Task: estimate the WC result for the (10-11) surface plane of rhombohedral Ca4Pt3 in R-3m, no. 166 (8.3 Å thick film).
Answer: electronic density of states near the Fermi level (within about 0.2 eV) 0.546 states/eV per atom

Q: What does GGA-PBEsol give for the (101) surface plane of tetragonal Nb5Se4 in I4/m, no. 87 (9.7 Å thick film)?
A: The electronic density of states near the Fermi level (within about 0.2 eV) is 0.711 states/eV per atom.

Q: What does GGA-PBEsol give for a film with its surfaces parallel to the (001) planes of Zr3Sn (t ≈ 10 Å, outermost Sn atoms replaced with Ge)?
A: The electronic density of states near the Fermi level (within about 0.2 eV) is 1.280 states/eV per atom.

Task: estimate the rev-vdW-DF2 result for the (101) surface plane of tetragonal VRh in P4/mmm, no. 123 (6.5 Å thick film).
Answer: electronic density of states near the Fermi level (within about 0.2 eV) 1.295 states/eV per atom

Q: What does HSE give for tetragonal Nb2W in I4/mmm, no. 139?
A: The electronic density of states near the Fermi level (within about 0.2 eV) is 0.838 states/eV per atom and the average Fermi velocity is 6.019 10⁵ m/s.

Q: What does BEEF-vdW give for the (110) surface of Y4RuCu3 in P4/mmm (12.0 Å film)?
A: The electronic density of states near the Fermi level (within about 0.2 eV) is 0.890 states/eV per atom.

Task: estimate the HISS result for the (100) surface plane of tetragonal SrAg3Ga in I4mm, no. 107 (4.7 Å thick film).
Answer: electronic density of states near the Fermi level (within about 0.2 eV) 0.434 states/eV per atom

Task: estimate the r²SCAN result for the (001) surface plane of tetragonal Ti2Mo in I4/mmm, no. 139 (18.9 Å thick film).
Answer: electronic density of states near the Fermi level (within about 0.2 eV) 1.531 states/eV per atom

Task: estimate the GGA-PBEsol result for the (110) surface plane of tetragonal Ti3Cu2 in I4/mmm, no. 139 (8.7 Å thick film).
Answer: electronic density of states near the Fermi level (within about 0.2 eV) 1.019 states/eV per atom

Q: What does PBEsol+SOC give for the (100) surface plane of tetragonal TaCoNi in I4mm, no. 107 (4.7 Å thick film)?
A: The electronic density of states near the Fermi level (within about 0.2 eV) is 1.085 states/eV per atom, the maximum site-projected spin moment is 1.089 Bohr magnetons and the maximum absolute local orbital moment is 0.102 Bohr magnetons.

Q: What does DFT-LDA give for orthorhombic Ge3C2 in Imm2, no. 44?
A: The electronic density of states near the Fermi level (within about 0.2 eV) is 0.061 states/eV per atom.

Q: What does BEEF-vdW give for the (11-20) surface plane of rhombohedral PtAgCu2 in R-3m, no. 166 (6.8 Å thick film) (remark: doubtful)?
A: The electronic density of states near the Fermi level (within about 0.2 eV) is 0.443 states/eV per atom.

Task: estimate the HSE result for rock-salt uranium monoantimonide.
Answer: electronic density of states near the Fermi level (within about 0.2 eV) 0.385 states/eV per atom, spin polarization around the Fermi energy 61.48 % and maximum site-projected spin moment 2.610 Bohr magnetons
Experimentally, USb (Fm-3m) has an ordered moment of 2.82 μB (for U, antiferromagnetic).

Task: estimate the r2SCAN+SOC result for the (100) surface plane of tetragonal Nb4WGe3 in I4/mcm, no. 140 (10.0 Å thick film).
Answer: electronic density of states near the Fermi level (within about 0.2 eV) 0.661 states/eV per atom

Q: What does GGA-PBEsol give for the (010) surface plane of orthorhombic NbPtSi in Pnma, no. 62 (3.8 Å thick film)?
A: The electronic density of states near the Fermi level (within about 0.2 eV) is 0.840 states/eV per atom.

Task: estimate the HSE result for a film with its surfaces parallel to the (0001) planes of CrPd3Cu3 (with a thickness of about 11 Å, orientation given in the ordered crystal's own axes) (remark: not the ground state; doubtful: the cells may be in different spin or electronic states, so their differences needn't come from the stated change).
Answer: electronic density of states near the Fermi level (within about 0.2 eV) 0.255 states/eV per atom, spin polarization around the Fermi energy 34.52 % and maximum site-projected spin moment 3.741 Bohr magnetons